Formula	Space group	Method	Result
BaUO4 (barium uranate)	Pbcm	TASK	calculated band gap 2.59 eV
Zr9O2N4 (11-22)	P-3c1	PBEsol	vacuum work function 3.49 eV